{"compound": "cobalt(III) chloride", "space_group": "C2/m", "method": "rev-vdW-DF2", "onset of strong absorption (10 per μm) [eV]": 1.355, "reflectance at 589 nm [%]": 19.59, "refractive index at 589 nm": 2.361, "extinction coefficient at 589 nm": 0.670, "refractive index at 193 nm": 0.663, "extinction coefficient at 193 nm": 0.233}
{"compound": "Mg3Al2P4", "space_group": "C2/c", "system": "at 6 GPa", "method": "mTASK", "onset of strong absorption (10 per μm) [eV]": 4.050, "reflectance at 589 nm [%]": 21.30, "refractive index at 589 nm": 2.715, "extinction coefficient at 589 nm": 0.000, "refractive index at 193 nm": 2.879, "extinction coefficient at 193 nm": 2.643}
{"compound": "GeTiO3", "space_group": "P4mm", "method": "HLE17", "onset of strong absorption (10 per μm) [eV]": 2.960, "reflectance at 589 nm [%]": 18.20, "refractive index at 589 nm": 2.488, "extinction coefficient at 589 nm": 0.000, "refractive index at 193 nm": 2.704, "extinction coefficient at 193 nm": 1.710}
{"compound": "GaAlIr2Fe2Hf2", "space_group": "P-4m2", "method": "hybrid DFT (HSE06)", "onset of strong absorption (10 per μm) [eV]": 1.456, "reflectance at 589 nm [%]": 51.03, "refractive index at 589 nm": 5.706, "extinction coefficient at 589 nm": 1.282, "refractive index at 193 nm": 2.178, "extinction coefficient at 193 nm": 2.611}
{"compound": "ZnSnSi2O6", "space_group": "R3", "system": "keeping the SnZnGe2O6 lattice", "method": "rev-vdW-DF2", "onset of strong absorption (10 per μm) [eV]": 3.273, "reflectance at 589 nm [%]": 13.45, "refractive index at 589 nm": 2.159, "extinction coefficient at 589 nm": 0.000, "refractive index at 193 nm": 1.807, "extinction coefficient at 193 nm": 0.765}
{"compound": "Ca3CrO6", "space_group": "R3", "method": "hybrid DFT (HSE06)", "onset of strong absorption (10 per μm) [eV]": 2.258, "reflectance at 589 nm [%]": 28.62, "refractive index at 589 nm": 3.297, "extinction coefficient at 589 nm": 0.105, "refractive index at 193 nm": 1.494, "extinction coefficient at 193 nm": 1.324}
{"compound": "Ba2SH2", "space_group": "I4/mmm", "method": "TASK", "onset of strong absorption (10 per μm) [eV]": 4.590, "reflectance at 589 nm [%]": 11.01, "refractive index at 589 nm": 1.993, "extinction coefficient at 589 nm": 0.000, "refractive index at 193 nm": 2.591, "extinction coefficient at 193 nm": 0.948}
{"compound": "Sb2STe2", "space_group": "P2/m", "method": "B3PW91", "onset of strong absorption (10 per μm) [eV]": 1.423, "reflectance at 589 nm [%]": 60.25, "refractive index at 589 nm": 6.306, "extinction coefficient at 589 nm": 3.176, "refractive index at 193 nm": 1.027, "extinction coefficient at 193 nm": 1.830}